Calculated properties

According to r2SCAN+rVV10, Nb$_4$Co$_3$Ni$_3$Al$_2$ (Pm) (remark: doubtful: the cell and its end members may not have kept one structure) has a ΔH$_{mix}$ relative to Nb$_2$Co$_3$Al (P63/mmc) and Nb$_2$Ni$_3$Al (P63/mmc) of -8.895 meV/atom.